Calculated properties

1. copper (Cu): DFT-LDA C44 98.26 GPa, polycrystalline Poisson's ratio ν (Hill average) 0.348, polycrystalline longitudinal sound velocity 5.293 km s⁻¹, v_t (polycrystal) 2.556 km s⁻¹, θ_D^el 385.2 K [experimental value: C44 = 75 GPa (from elastic measurements), Poisson's ratio = 0.343 (rolled), longitudinal speed of sound = 4759 m/s, or 4.759 km/s (fcc, bulk waves), transverse speed of sound = 2.26 km/s (293 K, isotropic solid), Debye temperature = 343 K (calorimetric, low temperature)]
2. VMnLa2O6 (space group P4/mmm): GGA-PBE formation energy per atom -2.74 eV/atom
3. Pt2Si3C3Sn2 (space group P3m1), under biaxial strain of -1.2% in the (11-20) plane: optB88-vdW density of states within about 0.2 eV of the Fermi energy 0.264 states/eV per atom
4. Hg3MgS2Te2 (space group P3m1): PBE+D3(BJ) (remark: without LO-TO splitting) top zone-centre optical mode 345 cm⁻¹
5. FeMn2Te3 (space group R32), (0001) in-plane biaxial strain of -2.25%, no out-of-plane cell relaxation: DFT-LDA magnetic moment 1.45 μB per atom
6. HfGeSiO6 (space group P2): HSE06@PBE theoretical band gap E_g 6.29 eV
7. MoBaS4 (space group I41/a), uniaxial [001] strain of -3%: TPSS (remark: doubtful: the result may have an error that comes from the set-up or the analysis) electron effective mass m* 1.06 m_0
8. ordered Cd0.5Zn0.5Te (space group Pmn21), under biaxial strain of +2% in the (001) plane: GLLB-SC theoretical band gap E_g 1.46 eV